DFT results

* CaCuF6 in #2: r2SCAN shifted to the HSE06 gap calculated onset above band gap 0.07 eV, onset of direct absorption at 10 per μm 2.77 eV, direct absorption at 589 nm 0.00 per μm, efficiency of an ideal solar cell 0.5 μm thick by direct absorption 11.2 %
* MnMoS4 in #187: r2SCAN+rVV10 shifted to the HSE06 gap calculated onset above band gap 0.63 eV, onset of direct absorption at 10 per μm 1.95 eV, direct absorption at 589 nm 15 per μm, efficiency of an ideal solar cell 0.5 μm thick by direct absorption 16.1 %
* Ba3Sb2P in #189: r2SCAN+rVV10 shifted to the HSE06 gap calculated onset above band gap 0.74 eV, onset of direct absorption at 10 per μm 1.71 eV, efficiency of an ideal solar cell 0.5 μm thick by direct absorption 13.7 %
* ordered Bi2Se1.5S1.5 in #26: r2SCAN shifted to the HSE06 gap+SOC calculated onset above band gap 0.12 eV, onset of direct absorption at 10 per μm 1.65 eV, direct absorption at 589 nm 33 per μm, efficiency of an ideal solar cell 0.5 μm thick by direct absorption 29.8 %
* LiSbAt4 in C2/m: r2SCAN shifted to the HSE06 gap+SOC calculated onset above band gap 0.26 eV, onset of direct absorption at 10 per μm 1.34 eV, direct absorption at 589 nm 21 per μm, efficiency of an ideal solar cell 0.5 μm thick by direct absorption 18.1 %
* C16H11NO in #2: r2SCAN+rVV10 shifted to the HSE06 gap calculated onset above band gap 0.07 eV, onset of direct absorption at 10 per μm 3.01 eV, direct absorption at 589 nm 0.00 per μm, efficiency of an ideal solar cell 0.5 μm thick by direct absorption 5.3 %
* KAuBrCl2 in #12: r2SCAN+rVV10 shifted to the HSE06 gap calculated onset above band gap 0.03 eV, onset of direct absorption at 10 per μm 1.73 eV, direct absorption at 589 nm 24 per μm, efficiency of an ideal solar cell 0.5 μm thick by direct absorption 29.4 %
* Li4OsTcO6 in #5: r2SCAN shifted to the HSE06 gap calculated onset above band gap 0.04 eV, onset of direct absorption at 10 per μm 2.46 eV, direct absorption at 589 nm 0.76 per μm, efficiency of an ideal solar cell 0.5 μm thick by direct absorption 17.6 %
* Hg7InS6Cl5 in #2: r2SCAN+rVV10 shifted to the HSE06 gap calculated onset above band gap 0.47 eV, onset of direct absorption at 10 per μm 3.65 eV, direct absorption at 589 nm 0.00 per μm, efficiency of an ideal solar cell 0.5 μm thick by direct absorption 6.1 %
* C12H20CoN6O8S2 in #12: r2SCAN+rVV10 shifted to the HSE06 gap calculated onset above band gap 0.98 eV, onset of direct absorption at 10 per μm 4.34 eV, direct absorption at 589 nm 0.00 per μm, efficiency of an ideal solar cell 0.5 μm thick by direct absorption 2.1 %
* Sr2HfSe4 in #55: r2SCAN+rVV10 shifted to the HSE06 gap calculated onset above band gap 0.44 eV, onset of direct absorption at 10 per μm 3.27 eV, direct absorption at 589 nm 0.075 per μm, efficiency of an ideal solar cell 0.5 μm thick by direct absorption 13.7 %
* Bi4MgTe7 in #164: r2SCAN+rVV10 shifted to the HSE06 gap calculated onset above band gap 0.26 eV, onset of direct absorption at 10 per μm 1.58 eV, direct absorption at 589 nm 58 per μm, efficiency of an ideal solar cell 0.5 μm thick by direct absorption 25.4 %
* Fr4RbP4 in #8: r2SCAN+rVV10 shifted to the HSE06 gap calculated onset above band gap 0.34 eV, onset of direct absorption at 10 per μm 0.85 eV, direct absorption at 589 nm 8.0 per μm, efficiency of an ideal solar cell 0.5 μm thick by direct absorption 11.1 %
* CoFeGe2O6 in #15: r2SCAN+U shifted to the HSE06 gap calculated onset above band gap 1.10 eV, onset of direct absorption at 10 per μm 4.66 eV, direct absorption at 589 nm 0.081 per μm, efficiency of an ideal solar cell 0.5 μm thick by direct absorption 5.6 %
* Rb2ZnCrS4 in #70: r2SCAN+rVV10 shifted to the HSE06 gap calculated onset above band gap 0.02 eV, onset of direct absorption at 10 per μm 2.46 eV, direct absorption at 589 nm 0.00 per μm, efficiency of an ideal solar cell 0.5 μm thick by direct absorption 14.7 %
* Cs3Pr2ErTe6 in #12: r2SCAN+rVV10 shifted to the HSE06 gap (remark: 4f levels left out) calculated onset above band gap 0.74 eV, onset of direct absorption at 10 per μm 2.74 eV, direct absorption at 589 nm 0.00 per μm, efficiency of an ideal solar cell 0.5 μm thick by direct absorption 7.0 %
* Ba6RhN2Cl3 in #12: r2SCAN+rVV10 shifted to the HSE06 gap calculated onset above band gap 0.09 eV, onset of direct absorption at 10 per μm 2.35 eV, direct absorption at 589 nm 9.6 per μm, efficiency of an ideal solar cell 0.5 μm thick by direct absorption 22.5 %
* Sn3PoS8 in R-3m: r2SCAN+rVV10 shifted to the HSE06 gap calculated onset above band gap 1.03 eV, onset of direct absorption at 10 per μm 2.53 eV, direct absorption at 589 nm 0.00 per μm, efficiency of an ideal solar cell 0.5 μm thick by direct absorption 6.9 %
* Se2S in #1: r2SCAN+rVV10 shifted to the HSE06 gap calculated onset above band gap 0.12 eV, onset of direct absorption at 10 per μm 2.66 eV, direct absorption at 589 nm 0.00 per μm, efficiency of an ideal solar cell 0.5 μm thick by direct absorption 18.2 %
* AgCuSe in Cm: r2SCAN+rVV10 shifted to the HSE06 gap calculated onset above band gap 0.06 eV, onset of direct absorption at 10 per μm 2.25 eV, direct absorption at 589 nm 6.1 per μm, efficiency of an ideal solar cell 0.5 μm thick by direct absorption 28.7 %
* Ba6P2NBr3 in #12: r2SCAN+rVV10 shifted to the HSE06 gap calculated onset above band gap 0.11 eV, onset of direct absorption at 10 per μm 2.65 eV, direct absorption at 589 nm 2.8 per μm, efficiency of an ideal solar cell 0.5 μm thick by direct absorption 21.2 %
* RbLuFeS3 in P21/m: r2SCAN+rVV10 shifted to the HSE06 gap calculated onset above band gap 0.00 eV, onset of direct absorption at 10 per μm 1.91 eV, direct absorption at 589 nm 1.4 per μm, efficiency of an ideal solar cell 0.5 μm thick by direct absorption 22.7 %
* CaCuPuSe3 in #63: r2SCAN shifted to the HSE06 gap calculated onset above band gap 0.46 eV, onset of direct absorption at 10 per μm 2.12 eV, direct absorption at 589 nm 8.9 per μm, efficiency of an ideal solar cell 0.5 μm thick by direct absorption 17.9 %
* Fe4OF7 in #8: r2SCAN+U shifted to the HSE06 gap calculated onset above band gap 1.24 eV, onset of direct absorption at 10 per μm 3.21 eV, direct absorption at 589 nm 0.00 per μm, efficiency of an ideal solar cell 0.5 μm thick by direct absorption 1.9 %